La3Mg2Au3In (Amm2) was studied in DFT-r2SCAN (remark: metallic, and in good metals electrons carry most of the heat), where its bulk over shear modulus equals 2.81, its longitudinal sound speed equals 3.41 km/s, its transverse sound speed equals 1.68 km/s, its mean sound speed equals 1.88 km/s, its Debye temperature equals 191 K and its minimum lattice thermal conductivity equals 0.44 W/(m K).

CoNi3Ga4 (I4/mmm, #139) was studied in DFT-r2SCAN (remark: metallic, and in good metals electrons carry most of the heat), where its bulk over shear modulus equals 2.65, its longitudinal sound speed equals 5.39 km/s, its transverse sound speed equals 2.70 km/s, its mean sound speed equals 3.03 km/s, its Debye temperature equals 394 K and its minimum lattice thermal conductivity equals 1.1 W/(m K).

BaMgPt2Ga (I-4m2, #119) was studied in DFT-r2SCAN (remark: metallic, and in good metals electrons carry most of the heat), where its bulk over shear modulus equals 3.25, its longitudinal sound speed equals 3.46 km/s, its transverse sound speed equals 1.62 km/s, its mean sound speed equals 1.82 km/s, its Debye temperature equals 194 K and its minimum lattice thermal conductivity equals 0.48 W/(m K).

Within r²SCAN+rVV10, HgC3NH4Cl2 (P-1, #2) is found to have a bulk over shear modulus of 2.26, a longitudinal sound speed of 2.51 km/s, a transverse sound speed of 1.32 km/s, a mean sound speed of 1.48 km/s, a Debye temperature of 185 K and a minimum lattice thermal conductivity of 0.50 W/(m K).

Within DFT-r2SCAN, caesium hexafluorohafnate (Cs2HfF6) (P-3m1, #164) is found to have a bulk over shear modulus of 2.03, a longitudinal sound speed of 2.80 km/s, a transverse sound speed of 1.53 km/s, a mean sound speed of 1.70 km/s, a Debye temperature of 188 K and a minimum lattice thermal conductivity of 0.45 W/(m K).

Within DFT-r2SCAN, Mn2Co5SiB2 (P4/mbm) (remark: metallic, and in good metals electrons carry most of the heat) is found to have a bulk over shear modulus of 1.78, a longitudinal sound speed of 7.33 km/s, a transverse sound speed of 4.15 km/s, a mean sound speed of 4.62 km/s, a Debye temperature of 641 K and a minimum lattice thermal conductivity of 1.9 W/(m K).

Within r²SCAN+U, Ca4ZnCoSi4O14 (P-4, #81) is found to have a bulk over shear modulus of 2.70, a longitudinal sound speed of 6.59 km/s, a transverse sound speed of 3.28 km/s, a mean sound speed of 3.68 km/s, a Debye temperature of 470 K and a minimum lattice thermal conductivity of 1.3 W/(m K).

Ca2Rh3Si (R-3m, #166) was studied in DFT-r2SCAN (remark: metallic, and in good metals electrons carry most of the heat), where its bulk over shear modulus equals 2.31, its longitudinal sound speed equals 5.50 km/s, its transverse sound speed equals 2.88 km/s, its mean sound speed equals 3.22 km/s, its Debye temperature equals 373 K and its minimum lattice thermal conductivity equals 0.94 W/(m K).

Within DFT-r2SCAN, Ag2Te4O11 (P-1, #2) is found to have a bulk over shear modulus of 2.29, a longitudinal sound speed of 4.68 km/s, a transverse sound speed of 2.46 km/s, a mean sound speed of 2.75 km/s, a Debye temperature of 346 K and a minimum lattice thermal conductivity of 0.96 W/(m K).

Within DFT-r2SCAN, Gd2W4O15 (P-1, #2) is found to have a bulk over shear modulus of 2.82, a longitudinal sound speed of 3.71 km/s, a transverse sound speed of 1.82 km/s, a mean sound speed of 2.04 km/s, a Debye temperature of 247 K and a minimum lattice thermal conductivity of 0.68 W/(m K).

Within DFT-r2SCAN, SrMnRhAs2 (I-4m2) (remark: metallic, and in good metals electrons carry most of the heat) is found to have a bulk over shear modulus of 2.30, a longitudinal sound speed of 4.10 km/s, a transverse sound speed of 2.15 km/s, a mean sound speed of 2.40 km/s, a Debye temperature of 263 K and a minimum lattice thermal conductivity of 0.63 W/(m K).

SrCaGe2N4 (I-4) was studied in DFT-r2SCAN, where its bulk over shear modulus equals 2.00, its longitudinal sound speed equals 6.43 km/s, its transverse sound speed equals 3.53 km/s, its mean sound speed equals 3.93 km/s, its Debye temperature equals 489 K and its minimum lattice thermal conductivity equals 1.3 W/(m K).

Within DFT-r2SCAN, CuScW2O8 (P-1, #2) is found to have a bulk over shear modulus of 1.96, a longitudinal sound speed of 5.25 km/s, a transverse sound speed of 2.90 km/s, a mean sound speed of 3.23 km/s, a Debye temperature of 421 K and a minimum lattice thermal conductivity of 1.2 W/(m K).

Within DFT-r2SCAN, Zr4InGe (P4/mcc, #124) (remark: metallic, and in good metals electrons carry most of the heat) is found to have a bulk over shear modulus of 1.65, a longitudinal sound speed of 5.33 km/s, a transverse sound speed of 3.08 km/s, a mean sound speed of 3.42 km/s, a Debye temperature of 366 K and a minimum lattice thermal conductivity of 0.83 W/(m K).

Dy4Rh7Ge6 (Im-3m, #229) was studied in DFT-r2SCAN (remark: metallic, and in good metals electrons carry most of the heat), where its bulk over shear modulus equals 1.74, its longitudinal sound speed equals 5.01 km/s, its transverse sound speed equals 2.86 km/s, its mean sound speed equals 3.18 km/s, its Debye temperature equals 368 K and its minimum lattice thermal conductivity equals 0.90 W/(m K).

Ta2S (P4/nmm, #129) was studied in r²SCAN+rVV10 (remark: metallic, and in good metals electrons carry most of the heat), where its bulk over shear modulus equals 1.47, its longitudinal sound speed equals 3.93 km/s, its transverse sound speed equals 2.35 km/s, its mean sound speed equals 2.60 km/s, its Debye temperature equals 302 K and its minimum lattice thermal conductivity equals 0.73 W/(m K).